r2SCAN+rVV10, without spin-orbit coupling, over all directions gives MgGa2Se2S2 in R-3m a mean electron effective mass of 0.18 electron masses. r2SCAN, without spin-orbit coupling, over all directions gives Sc2Ge2O7 in Fd-3m a mean electron effective mass of 2.39 electron masses. r2SCAN, without spin-orbit coupling, over all directions predicts that PbSi3O8 in P3221 has a mean electron effective mass of 1.08 electron masses. HSE06 with spin-orbit coupling where it matters gives Ge2As2Se5 in P-3m1 a mean electron effective mass of 0.25 electron masses. r2SCAN, without spin-orbit coupling, over all directions gives β-HfMo2O8 a mean electron effective mass of 1.96 electron masses. In experiments on BaSnO3 (Pm-3m), the electron mass is 0.4 m_e (film, 298 K, from thermopower versus carrier density, La-doped, thermopower modulation). r2SCAN, without spin-orbit coupling, over all directions predicts that cubic BaSnO3 has a mean electron effective mass of 0.20 electron masses. HSE06 with spin-orbit coupling where it matters, over all directions gives TlIn5S6 in P21/m a mean electron effective mass of 0.42 electron masses. r²SCAN predicts that SnTe2 in I-42d has a mean electron effective mass of 0.34 electron masses.